Calculated properties

We ran DFT-HSE06 on a nearest-neighbor Si_{Al}–H_{i} pair in α-alumina (in its lowest form at each charge) (remark: the supercell may bias an open shell's anisotropy; not checked against measurements) and found that its lowest principal value of the defect elastic dipole, q = -1, Fermi energy at the valence-band maximum (expansion positive) is 8.8 eV, its second-largest principal value of the elastic dipole tensor P_ij at q = -1 with the Fermi level at the valence band edge (positive sign for expansion) is 20.1 eV and its highest principal component of the elastic dipole tensor, P_max (charge state -1, Fermi level at the valence band maximum, positive for expansion of the host) is 20.1 eV. When a vacancy of La next to interstitial H in rhombohedral LaAlO3 (R-3c) (in its lowest form at each charge) is calculated with DFT-r2SCAN (remark: rough, as the host's stress is far from linear; not checked against measurements), the lowest principal value of the defect elastic dipole, q = -2, Fermi energy at the valence-band maximum (expansion positive) is -5.6 eV, the second-largest principal value of the elastic dipole tensor P_ij at q = -2 with the Fermi level at the valence band edge (positive sign for expansion) is 2.1 eV and the highest principal component of the elastic dipole tensor, P_max (charge state -2, Fermi level at the valence band maximum, positive for expansion of the host) is 5.6 eV. We ran DD-r2SCAN on Sc_{La} in hexagonal lanthanum oxide (in its lowest form at each charge) (remark: the supercell may bias an open shell's anisotropy; unreliable, as a carrier is only weakly bound; not checked against measurements) and found that its lowest principal value of the defect elastic dipole, q = -1, Fermi energy at the valence-band maximum (expansion positive) is -5.0 eV, its second-largest principal value of the elastic dipole tensor P_ij at q = -1 with the Fermi level at the valence band edge (positive sign for expansion) is -3.5 eV and its highest principal component of the elastic dipole tensor, P_max (charge state -1, Fermi level at the valence band maximum, positive for expansion of the host) is -2.0 eV. When a vacancy of Ga in zinc-blende GaAs (F-43m) (in its lowest form at each charge) is calculated with DD-r2SCAN, the lowest principal value of the defect elastic dipole, q = -1, Fermi energy at the valence-band maximum (expansion positive) is -7.3 eV, the second-largest principal value of the elastic dipole tensor P_ij at q = -1 with the Fermi level at the valence band edge (positive sign for expansion) is -7.0 eV and the highest principal component of the elastic dipole tensor, P_max (charge state -1, Fermi level at the valence band maximum, positive for expansion of the host) is -1.9 eV. We ran DFT-HSE06 on a vacancy of In in zinc-blende InP (F-43m) (in its lowest form at each charge) and found that its lowest principal value of the defect elastic dipole, q = -2, Fermi energy at the valence-band maximum (expansion positive) is -8.9 eV, its second-largest principal value of the elastic dipole tensor P_ij at q = -2 with the Fermi level at the valence band edge (positive sign for expansion) is -5.3 eV and its highest principal component of the elastic dipole tensor, P_max (charge state -2, Fermi level at the valence band maximum, positive for expansion of the host) is -5.3 eV. When a nearest-neighbor Li_{Zn}–Vac_{O} pair in zinc oxide (in its lowest form at each charge) is calculated with DFT-HSE06 (remark: not checked against measurements), the lowest principal value of the defect elastic dipole, q = +1, Fermi energy at the valence-band maximum (expansion positive) is 5.7 eV, the second-largest principal value of the elastic dipole tensor P_ij at q = +1 with the Fermi level at the valence band edge (positive sign for expansion) is 7.8 eV and the highest principal component of the elastic dipole tensor, P_max (charge state +1, Fermi level at the valence band maximum, positive for expansion of the host) is 8.7 eV. We ran DFT-r2SCAN on Cr on Ga's site in InGaZnO4 (P2/m) (with its cations ordered, in its lowest form at each charge) (remark: the supercell may bias an open shell's anisotropy; not checked against measurements) and found that its lowest principal value of the defect elastic dipole, q = +1, Fermi energy at the valence-band maximum (expansion positive) is -1.5 eV, its second-largest principal value of the elastic dipole tensor P_ij at q = +1 with the Fermi level at the valence band edge (positive sign for expansion) is 0.0 eV and its highest principal component of the elastic dipole tensor, P_max (charge state +1, Fermi level at the valence band maximum, positive for expansion of the host) is 3.6 eV. When interstitial Rh in 4H-SiC (P63mc) (in its lowest form at each charge) is calculated with DD-r2SCAN (remark: not checked against measurements), the algebraically smallest eigenvalue of P_ij, the elastic dipole tensor, in the 0 charge state (positive if the crystal expands) is 21.1 eV, the P_2 (q = 0), elastic dipole tensor eigenvalue with P_1 ≤ P_2 ≤ P_3 (positive for expansion) is 25.2 eV and the maximum eigenvalue of the elastic dipole tensor P_ij for q = 0 (positive = expansive) is 33.0 eV. When Sc_{In} in bixbyite indium oxide (in its lowest form at each charge) is calculated with DD-r2SCAN (remark: not checked against measurements), the algebraically smallest eigenvalue of P_ij, the elastic dipole tensor, in the 0 charge state (positive if the crystal expands) is -2.9 eV, the P_2 (q = 0), elastic dipole tensor eigenvalue with P_1 ≤ P_2 ≤ P_3 (positive for expansion) is -2.7 eV and the maximum eigenvalue of the elastic dipole tensor P_ij for q = 0 (positive = expansive) is -2.6 eV. We ran DFT-HSE06 on Na_{Al} in aluminum nitride (in its lowest form at each charge) (remark: not checked against measurements) and found that its lowest principal value of the defect elastic dipole, q = -1, Fermi energy at the valence-band maximum (expansion positive) is 6.1 eV, its second-largest principal value of the elastic dipole tensor P_ij at q = -1 with the Fermi level at the valence band edge (positive sign for expansion) is 16.3 eV and its highest principal component of the elastic dipole tensor, P_max (charge state -1, Fermi level at the valence band maximum, positive for expansion of the host) is 18.3 eV. When a nearest-neighbor Al_{Hf}–Vac_{O} pair in hafnium oxide (No. 29) (in its lowest form at each charge) is calculated with DFT-HSE06 (remark: not checked against measurements), the lowest principal value of the defect elastic dipole, q = +1, Fermi energy at the valence-band maximum (expansion positive) is -7.9 eV, the second-largest principal value of the elastic dipole tensor P_ij at q = +1 with the Fermi level at the valence band edge (positive sign for expansion) is -0.1 eV and the highest principal component of the elastic dipole tensor, P_max (charge state +1, Fermi level at the valence band maximum, positive for expansion of the host) is 6.3 eV. When interstitial Ag in beta-Ga2O3 (C2/m) (in the lowest form on its migration path) is calculated with DFT-HSE06 (remark: not checked against measurements), the lowest principal value of the defect elastic dipole, q = +1, Fermi energy at the valence-band maximum (expansion positive) is 13.1 eV, the second-largest principal value of the elastic dipole tensor P_ij at q = +1 with the Fermi level at the valence band edge (positive sign for expansion) is 16.5 eV and the highest principal component of the elastic dipole tensor, P_max (charge state +1, Fermi level at the valence band maximum, positive for expansion of the host) is 25.5 eV. We ran DD-r2SCAN on a nearest-neighbor Vac_{Si}–F_{i} pair in silicon (in its lowest form at each charge) (remark: the spin is unsure) and found that its lowest principal value of the defect elastic dipole, q = -1, Fermi energy at the valence-band maximum (expansion positive) is -4.7 eV, its second-largest principal value of the elastic dipole tensor P_ij at q = -1 with the Fermi level at the valence band edge (positive sign for expansion) is -2.7 eV and its highest principal component of the elastic dipole tensor, P_max (charge state -1, Fermi level at the valence band maximum, positive for expansion of the host) is 5.6 eV. We ran DD-r2SCAN on Vac_{O} in sinoite (disilicon dinitride oxide) (in its lowest form at each charge) (remark: the supercell may bias an open shell's anisotropy; not checked against measurements) and found that its lowest principal value of the defect elastic dipole, q = -1, Fermi energy at the valence-band maximum (expansion positive) is -14.5 eV, its second-largest principal value of the elastic dipole tensor P_ij at q = -1 with the Fermi level at the valence band edge (positive sign for expansion) is -2.7 eV and its highest principal component of the elastic dipole tensor, P_max (charge state -1, Fermi level at the valence band maximum, positive for expansion of the host) is -0.1 eV. We ran DFT-r2SCAN on a nearest-neighbor H_{i}–H_{i} pair in cubic zinc sulfide (in its lowest form at each charge) (remark: the pair may not be bound; not checked against measurements) and found that its lowest principal value of the defect elastic dipole, q = +2, Fermi energy at the valence-band maximum (expansion positive) is 12.8 eV, its second-largest principal value of the elastic dipole tensor P_ij at q = +2 with the Fermi level at the valence band edge (positive sign for expansion) is 13.2 eV and its highest principal component of the elastic dipole tensor, P_max (charge state +2, Fermi level at the valence band maximum, positive for expansion of the host) is 16.1 eV. We ran DFT-r2SCAN on N_{O} in C-type scandium oxide (in its lowest form at each charge) (remark: the supercell may bias an open shell's anisotropy; not checked against measurements) and found that its lowest principal value of the defect elastic dipole, q = +2, Fermi energy at the valence-band maximum (expansion positive) is 0.1 eV, its second-largest principal value of the elastic dipole tensor P_ij at q = +2 with the Fermi level at the valence band edge (positive sign for expansion) is 6.0 eV and its highest principal component of the elastic dipole tensor, P_max (charge state +2, Fermi level at the valence band maximum, positive for expansion of the host) is 12.5 eV.